ordered In₂Se₀.₂₅S₀.₇₅ (Cm, No. 8) | HSEsol | calculated band-gap energy: 0.0 eV